DFT results

When CsPuIrO6 (space group C2/m) is calculated with r2SCAN+U, the resistivity–mean free path product along the worst axis is 257 ×10⁻¹⁶ Ω m² and the transport spin polarization is 28 %. When Nb4P3 (space group Cmcm) is calculated with r²SCAN, the resistivity–mean free path product along the worst axis is 28.8 ×10⁻¹⁶ Ω m². We ran r²SCAN on ZrCu7Al5 (space group Imm2) and found that its resistivity–mean free path product along the worst axis is 22.2 ×10⁻¹⁶ Ω m². When HfZrPd (space group P4/nmm) is calculated with r²SCAN, the resistivity–mean free path product along the worst axis is 15.9 ×10⁻¹⁶ Ω m². We ran r²SCAN on BaIn2Ge2 (space group P-3m1, trigonal) and found that its resistivity–mean free path product along the worst axis is 184 ×10⁻¹⁶ Ω m². We ran r²SCAN on CaAu9Bi2 (space group P63/mmc) and found that its resistivity–mean free path product along the worst axis is 26.6 ×10⁻¹⁶ Ω m². When Nb2PtZn3 (space group P63/mmc, hexagonal) is calculated with r²SCAN, the resistivity–mean free path product along the worst axis is 20.0 ×10⁻¹⁶ Ω m². We ran r²SCAN on Ir4SnSi3 (space group Pm) and found that its resistivity–mean free path product along the worst axis is 33.1 ×10⁻¹⁶ Ω m². When CaZrNi2As2 (space group P63/mmc, hexagonal) is calculated with r²SCAN, the resistivity–mean free path product along the worst axis is 44.1 ×10⁻¹⁶ Ω m². We ran r²SCAN on ordered Sr0.2Ca0.8Au (space group P4/mmm, tetragonal) and found that its resistivity–mean free path product along the worst axis is 11.9 ×10⁻¹⁶ Ω m². When SrSnAs (space group P4/nmm, tetragonal) is calculated with r2SCAN+rVV10, the resistivity–mean free path product along the worst axis is 69.3 ×10⁻¹⁶ Ω m². When CuMgZn2S4 (space group I-42m, tetragonal) is calculated with r²SCAN, the resistivity–mean free path product along the worst axis is 30.1 ×10⁻¹⁶ Ω m² and the transport spin polarization is -61 %. When YbGaGe (space group P63/mmc, hexagonal) is calculated with r²SCAN, the resistivity–mean free path product along the worst axis is 33.8 ×10⁻¹⁶ Ω m². We ran r²SCAN on CaMg4In5 (space group P4/mmm, tetragonal) and found that its resistivity–mean free path product along the worst axis is 19.5 ×10⁻¹⁶ Ω m². We ran r²SCAN on Sc5HfPd4 (space group P4/mmm, tetragonal) and found that its resistivity–mean free path product along the worst axis is 27.3 ×10⁻¹⁶ Ω m². We ran r²SCAN on RhPt12Sn3 (space group P4/mmm) and found that its resistivity–mean free path product along the worst axis is 33.6 ×10⁻¹⁶ Ω m² and its transport spin polarization is 6 %.